Calculations on the reaction Y-O-H* + ZnEt2 → Y-O-ZnEt* + C2H6 (next cycle's ligand exchange; following O-H* + YCp3 → O-Y(C5H5)2* + CpH and then O-Y(C5H5)2* + H2O → O-Y(C5H5)(OH)* + CpH and then O-Y(C5H5)(OH)* + H2O → O-Y(OH)2* + CpH; the grafted Y is bonded to three O and one OH of the surface) on α-cristobalite SiO₂(101) with a single-silanol density of 4.9 nm⁻² (1.63 nm² surface cell) with r²SCAN+rVV10 (remark: a surface group had already gained or lost an atom, unlike in the equation; the reference surface relaxed to a lower form; the starting fragment isn't quite the equation's) yield a TS bond length of the new H-C bond of 1.43 Å, a TS bond length of the new Zn-O bond of 1.96 Å, a saddle-point distance R(O···H) of the bond broken in the reaction of 1.25 Å, a saddle-point distance R(Zn···C) of the bond broken in the reaction of 2.19 Å and a lower bound on the imaginary barrier frequency ω‡ of 1393 cm-1.